PBEsol on HSE06 geometries gives the point defect Hg<sub>Al</sub> in wurtzite AlN (charge 0, spin 1/2, about C3v symmetry, nucleus: Al with 4 N at 1.89 to 1.92 Å, 7.17 Å from the atom with the most spin) (remark: the isotropic part lacks core polarization) an isotropic component of the aluminum-27 hyperfine interaction of 5.18 MHz and an axial part b of the aluminum-27 hyperfine interaction (A∥ = A<sub>iso</sub> + 2b) of 1.18 MHz.

r2SCAN on HSE06 geometries predicts that Nb on Al's site in α-Al2O3 in R-3c (charge -1, spin 3/2, about C3 symmetry, nucleus: Al with 6 O at 1.84 to 2.01 Å, 3.52 Å from the atom with the most spin, mean of 3 alike) (remark: the isotropic part lacks core polarization) has an isotropic component of the aluminum-27 hyperfine interaction of 7.52 MHz and an axial part b of the aluminum-27 hyperfine interaction (A∥ = A<sub>iso</sub> + 2b) of 0.67 MHz.